r²SCAN+rVV10 predicts that FrAuSiS3 in C2/m (evaluated at temperature T = 300 K) has a frequency below which heat is carried in 100 nm grains (50%) of 30 cm-1 and a frequency below which heat is carried in 100 nm grains (90%) of 276 cm-1. DFT (r2SCAN) gives Ba6PtRu2O12Cl2 in P-3m1 (evaluated at temperature T = 300 K) a frequency below which heat is carried in 100 nm grains (50%) of 50 cm-1 and a frequency below which heat is carried in 100 nm grains (90%) of 377 cm-1. DFT (r2SCAN) gives BiMg2InO6 in R3 (evaluated at temperature T = 300 K) a frequency below which heat is carried in 100 nm grains (50%) of 81 cm-1 and a frequency below which heat is carried in 100 nm grains (90%) of 148 cm-1. DFT (r2SCAN) gives RbV5S8 in Cm (evaluated at temperature T = 600 K) a frequency below which heat is carried in 100 nm grains (50%) of 67 cm-1 and a frequency below which heat is carried in 100 nm grains (90%) of 170 cm-1. DFT (r2SCAN) gives InGa2F9 in P321 (evaluated at temperature T = 600 K) a frequency below which heat is carried in 100 nm grains (50%) of 62 cm-1 and a frequency below which heat is carried in 100 nm grains (90%) of 300 cm-1. r²SCAN+rVV10 predicts that Ca4Te2SeS in P2/m (at 300 K) has a frequency below which heat is carried in 100 nm grains (50%) of 65 cm-1 and a frequency below which heat is carried in 100 nm grains (90%) of 148 cm-1. DFT (r2SCAN) predicts that NaSr4B3N6 in Im-3m (evaluated at temperature T = 300 K) has a frequency below which heat is carried in 100 nm grains (50%) of 77 cm-1 and a frequency below which heat is carried in 100 nm grains (90%) of 171 cm-1. DFT (r2SCAN) gives NZP-type BaTi4(PO4)6 (evaluated at temperature T = 300 K) a frequency below which heat is carried in 100 nm grains (50%) of 110 cm-1 and a frequency below which heat is carried in 100 nm grains (90%) of 338 cm-1.